Calculated properties

| Crystal | Case | Method | Remark | Initial-state Zn 1s core-level shift (CLS) from the mean Zn binding energy in the defect-free film [eV] | Initial-state chemical shift of the Zn 1s XPS binding energy from the same atom's defect-free value [eV] |
|---|---|---|---|---|---|
| amorphous In-Zn-O with In:Zn = 1:5 | Zn atom (bonded to 4 O; 3.66 Å from the defect) at interstitial H (charge -1; as H on metal; nearest metals Zn at 1.6 Å, In at 1.9 Å, Zn at 2.2 Å, Zn at 3.1 Å and In at 3.2 Å) | r2SCAN meta-GGA | not checked against measurements; a learned potential made the glass; usually not the lowest form at this charge; includes a lasting rearrangement of the glass; without the cell's charged background, about 0.2 eV higher per unit of positive charge; with the core hole its sign may differ | -0.29 | -0.26 |
| amorphous In-Ga-Zn oxide (In:Ga:Zn = 1:3:6) | Zn atom (bonded to 4 O; 2.14 Å from the defect) at an O vacancy (charge 0; the missing O was bonded to 1 In, 1 Ga and 2 Zn; nearest metals In at 1.6 Å, Ga at 1.9 Å, Zn at 2.1 Å, Zn at 2.1 Å and Zn at 3.5 Å) | r2SCAN meta-GGA | not checked against measurements; a learned potential made the glass; with the core hole its sign may differ | 0.22 | 0.13 |
| amorphous In-Ga-Zn oxide (In:Ga:Zn = 2:1:3) | Zn atom (bonded to 4 O; 3.56 Å from the defect) at interstitial H (charge +1; as a hydroxyl; nearest metals Ga at 2.4 Å, Zn at 2.6 Å, Zn at 2.7 Å, In at 2.7 Å and Ga at 3.0 Å) | r2SCAN meta-GGA | not checked against measurements; a learned potential made the glass; without the cell's charged background, about 0.2 eV higher per unit of positive charge; with the core hole its sign may differ | 0.22 | 0.00 |
| amorphous In-Zn-O with In:Zn = 1:2 | Zn atom (bonded to 4 O; 3.51 Å from the defect) at an O vacancy with one H 2.4 Å away (charge -1; as H on metal; the missing O was bonded to 2 In and 2 Zn; the metals nearest to the vacant site are In at 1.8 Å, Zn at 2.2 Å, In at 2.4 Å, Zn at 2.4 Å and Zn at 3.5 Å) | r2SCAN meta-GGA | not checked against measurements; a learned potential made the glass; it may ionize in a larger cell; metals trap two of the electrons, and in HSE06 such forms are almost never as stable as charge +1; without the cell's charged background, about 0.2 eV higher per unit of positive charge; with the core hole its sign may differ | -0.06 | 0.05 |